| compound | symmetry | functional | remark | net magnetic moment [μB/atom] |
|---|---|---|---|---|
| Ni2Si | P-62m | r²SCAN | - | 0.0 |
| InKSb4 | Pnma, no. 62 | r²SCAN | - | 0.0 |
| Ba2CeCd2As4 | R-3m | r²SCAN | - | 0.0 |
| Ga2PbO5 | C2/c, no. 15 | HSE06 | - | 0.0 |
| CrIO6Se | P3, no. 143 | r2SCAN+U | - | 0.3 |
| Mn2IrGa | F-43m | OFR2 | - | 0.5 |
| Th6Mn23-type Fe23Zr6 | Fm-3m, no. 225 | r²SCAN | the magnetic order is undecided | 1.7 |
| SbTe3 | Im-3m, no. 229 | r2SCAN+rVV10 | - | 0.0 |